With PET-OMat-S (machine-learned potential), we obtain for cubic BAs (space group F-43m) (at 2.5 GPa) a mean lattice thermal conductivity at 300 K of 1087 W/(m K) and a mean lattice thermal conductivity at 300 K with a single isotope of each element of 1230 W/(m K). Experimentally, BAs (zincblende, F-43m) at ambient pressure has a thermal conductivity of 1160 W/(m K) (single crystal, 298 K, natural boron, highest of many spots, time-domain thermoreflectance).